DFT results

We ran DFT-HSE06 on a neutral O vacancy (3-fold site) in SrAlVO5 (C2/c) (32-atom cell) and found that its mean outward shift of the defect site's first shell of neighbours is 0.481 Å and its largest shift of a host atom is 0.558 Å.

When a neutral missing hydrogen atom (v_H) in LiF2H (No. 166) (32 atoms per supercell) is calculated with DFT-r2SCAN, the mean outward shift of the defect site's first shell of neighbours is -0.139 Å and the largest shift of a host atom is 0.139 Å.

We ran DFT-r2SCAN on a neutral C vacancy (site 8 of 8) in W3Si5C8 (Pm) (64-atom cell) and found that its mean outward shift of the defect site's first shell of neighbours is -0.130 Å and its largest shift of a host atom is 0.313 Å.

We ran DFT-r2SCAN on a neutral aluminum-on-iridium antisite defect (Al_Ir) in Al3Ir2 (No. 164) (45 atoms per supercell) and found that its mean outward shift of the defect site's first shell of neighbours is 0.072 Å and its largest shift of a host atom is 0.227 Å.

We ran DFT-r2SCAN on a neutral missing hafnium atom (v_Hf) (next to 5 Hf, 1 Nb and 8 Zn) in Zn5NbHf4 (No. 123) (40 atoms per supercell) and found that its mean outward shift of the defect site's first shell of neighbours is -0.118 Å and its largest shift of a host atom is 0.243 Å.

When a neutral missing tellurium atom (v_Te) (site 1 of 3) in W3TaSe5Te3 (No. 156) (48 atoms per supercell) is calculated with r2SCAN+rVV10, the mean outward shift of the defect site's first shell of neighbours is -0.128 Å and the largest shift of a host atom is 0.155 Å.

We ran DFT-r2SCAN on a neutral missing magnesium atom (v_Mg) in HfY2MgO6 (No. 14) (40 atoms per supercell) and found that its mean outward shift of the defect site's first shell of neighbours is 0.085 Å and its largest shift of a host atom is 0.163 Å.

We ran DFT-r2SCAN on a neutral silver-on-sodium antisite defect (Ag_Na) (site 2 of 2) in AgNa2SbBr6 (No. 146) (40 atoms per supercell) and found that its mean outward shift of the defect site's first shell of neighbours is -0.068 Å and its largest shift of a host atom is 0.109 Å.

We ran DFT-r2SCAN on a neutral missing germanium atom (v_Ge) (6-fold site) in NiPt2Ge4 (No. 166) (28 atoms per supercell) and found that its mean outward shift of the defect site's first shell of neighbours is 0.097 Å and its largest shift of a host atom is 0.120 Å.

When a neutral missing oxygen atom (v_O) in lanthanum copper oxytelluride (LaCuOTe) (No. 129) (32 atoms per supercell) is calculated with DFT-r2SCAN, the mean outward shift of the defect site's first shell of neighbours is 0.073 Å and the largest shift of a host atom is 0.074 Å.

We ran DFT-PBEsol on a neutral Au-on-Cu antisite in AuCu2Sn3 (P63/mmc) (36-atom cell) and found that its mean outward shift of the defect site's first shell of neighbours is 0.087 Å and its largest shift of a host atom is 0.097 Å.

When a neutral tellurium-on-mercury antisite defect (Te_Hg) in Zn2HgTe3 (No. 8) (30 atoms per supercell) is calculated with DFT-r2SCAN, the mean outward shift of the defect site's first shell of neighbours is 0.169 Å and the largest shift of a host atom is 0.302 Å.